Calculations on Ga₆Au₂Ba (space group No. 123) with r²SCAN yield a Fermi-level DOS projected onto Ba 5d orbitals (per eV per Ba atom) of 0.36, a Fermi-level DOS projected onto Au 5d orbitals (per eV per Au atom) of 0.098, a Fermi-level DOS projected onto Ga 4s orbitals (per eV per Ga atom) of 0.076 and a Fermi-level DOS projected onto Ga 4p orbitals (per eV per Ga atom) of 0.25. Calculations on TaCs₅O₄Cl₂ (space group No. 38) with r²SCAN yield a r2SCAN band gap without spin-orbit coupling of 4.50 eV. With r²SCAN+rVV10, we obtain for triclinic boracic acid a ratio of bulk modulus to shear modulus of 1.90, a speed of longitudinal sound waves of 4.43 km s⁻¹, a transverse wave speed cT of 2.47 km s⁻¹, a vm of 2.75 km s⁻¹, a Debye temperature of 398 K and a minimum lattice thermal conductivity of 1.2 W/m-K. With r²SCAN+rVV10, we obtain for CsTlHgS2 (space group P2/c) an energy above the convex hull of 55 meV/atom, an E_coh per atom of 2.68 eV/atom, a crystal density of 6.33 g/cc and a ΔHf (incl. SOC) of -0.659 eV/atom. Calculations on AuSbO₄ (space group No. 9) with r²SCAN shifted to the HSE06 gap yield a calculated offset of the absorption onset above the band gap of 0.24 eV, a photon energy hν at the 10 per micron onset of direct absorption of 2.26 eV, an α at 589 nm (direct transitions only) of 1.5 per μm and a theoretical maximum power conversion efficiency of a 0.5 μm thick solar cell from direct absorption of 19.0 %. With r²SCAN+rVV10, we obtain for AuFr₂AsCl₆ (space group No. 225) a main component Vzz of the EFG tensor at Fr of 0.00 ×10²¹ V/m², a main component Vzz of the EFG tensor at As of 0.00 ×10²¹ V/m², a main component Vzz of the EFG tensor at Au of 0.00 ×10²¹ V/m², a main component Vzz of the EFG tensor at Cl of 19.3 ×10²¹ V/m², an asymmetry parameter η of the Cl EFG tensor of 0.00 and a Cl quadrupolar coupling constant CQ (absolute value) of 38.2 MHz. With r²SCAN+rVV10, we obtain for ordered ZnBr₀.₅Cl₁.₅ (space group No. 25) an effective mass of holes in the a direction of 0.51 m_0 and a hole eff. mass (b direction) of 7.8 m_0. With r²SCAN shifted to the HSE06 gap, we obtain for K₂La₂O₇B₂ (space group No. 14) a static index of refraction (electronic only) of 1.77, an electronic part of the relative permittivity (εel) of 3.13, a refractive index n (λ = 589 nm) of 1.79, an optical anisotropy Δn in the long-wavelength limit of 0.027, a 589 nm birefringence of 0.028 and an Abbe coefficient of 51.